Computed values

Q: What does DD-RSH-CAM give for Pt on the W site in 2H-WSe$_2$?
A: The maximum stable charge state, q$_{max}$ is 1 e.

Q: What does rev-vdW-DF2 give for the reaction Ni(tmeda)Cl2* + SiI3* → Ni(tmeda)Cl* + SiClI3* on Ni/Si-terminated NiSi(111) (tmeda: tetramethylethylenediamine) (remark: this method puts whole depositions too far uphill)?
A: The reaction energy with each species adsorbed separately is -0.35 eV.